Computed values

When clinopyroxene NaO6Si2Ti is calculated with r²SCAN, the enthalpy of formation is -2.96 eV per atom.
When Bi2Ge7Te10 (Cm) is calculated with r²SCAN+rVV10, the enthalpy of formation is -0.09 eV per atom.
When HfMoO4(TeO3) (Cm) (no spin) is calculated with r²SCAN, the enthalpy of formation is -2.30 eV per atom.
When NbRbS2 (P63/mmc, No. 194) is calculated with r²SCAN, the enthalpy of formation is -1.33 eV per atom.
When CaN2W (P63/mmc, No. 194) is calculated with GGA-PBE, the enthalpy of formation is -0.91 eV per atom.
When MnNi2O6Te (R3, No. 146) is calculated with r²SCAN, the enthalpy of formation is -1.33 eV per atom.
We ran GGA-PBE on BaSr2Bi2 (P-3m1) and found that its enthalpy of formation is -0.93 eV per atom.
We ran r²SCAN+rVV10 on Cs4Cd2Br3Cl5 (Pm) and found that its enthalpy of formation is -1.84 eV per atom.
When manganous acid (MnO(OH)2) (Cc, No. 9) is calculated with r²SCAN+U, the enthalpy of formation is -1.39 eV per atom.
We ran r²SCAN on GdPt2Cd5 (Pmmn) and found that its enthalpy of formation is -0.46 eV per atom.
When CaHg2I2 (P-3m1) is calculated with r²SCAN+rVV10, the enthalpy of formation is -0.99 eV per atom.
When PtCuBe2 (Cmme) is calculated with r²SCAN, the enthalpy of formation is -0.45 eV per atom.
We ran r²SCAN+U on CeO6U2 (C2/c, No. 15) and found that its enthalpy of formation is -3.73 eV per atom.
We ran r²SCAN+rVV10 on K2P3 (Fmmm, No. 69) and found that its enthalpy of formation is -0.56 eV per atom.
We ran r²SCAN+rVV10 on LaRuSi (P4/nmm, No. 129) and found that its enthalpy of formation is -0.84 eV per atom.
We ran r²SCAN on Au3H4P3 (I212121, No. 24) and found that its enthalpy of formation is -0.08 eV per atom.
When Co6Ge6Zr (P6/mmm, No. 191) is calculated with r²SCAN, the enthalpy of formation is -0.18 eV per atom.
We ran r²SCAN on BGaO8P2 (P3221, No. 154) and found that its enthalpy of formation is -2.36 eV per atom.
We ran r²SCAN on AlC2LiSi (P3m1, No. 156) and found that its enthalpy of formation is -0.10 eV per atom.
We ran r²SCAN+rVV10 on Br2Gd2P (P3m1, No. 156) and found that its enthalpy of formation is -1.95 eV per atom.
We ran r²SCAN on Nd2O2Pb (I4/mmm, No. 139) and found that its enthalpy of formation is -2.68 eV per atom.
When ClLuS (Pmmn, No. 59) is calculated with r²SCAN+rVV10, the enthalpy of formation is -2.47 eV per atom.
We ran r²SCAN on CsSn (C2/c, No. 15) and found that its enthalpy of formation is -0.41 eV per atom.
When CeLu2O6W (R3, No. 146) is calculated with r²SCAN, the enthalpy of formation is -3.11 eV per atom.